First-principles data

Compound & Space group & System & Functional & Result \\
\hline
Y2Sc2InN5 & C2 & - & GGA-PBEsol & strong-absorption onset (α = 10 μm⁻¹) 1.855 eV; optical reflectance for 589 nm light 33.83 %; refractive index n (λ = 589 nm) 3.640; extinction coefficient at 589 nm 0.687; refractive index n (λ = 193 nm) 2.387; extinction coefficient at 193 nm 1.932 \\
Mg$_{3}$HgZn$_{4}$Te$_{8}$ & P3m1 & - & HSE & volume 31.5 Å^3/atom \\
CsRbPdSe$_{2}$ & C2/m & C2/m ordering, 71% unlike pairs & HSE & lattice constant a 11.16 Å; cell parameter along the b axis 7.816 Å; c 7.662 Å; mass density 5.104 g cm⁻³; average nearest-neighbor distance 2.935 Å \\
AuSbSe & C2/m & - & r²SCAN+D4 & density of states N(E) averaged over approximately E$_{F}$ ± 0.2 eV 0.194 states/eV per atom \\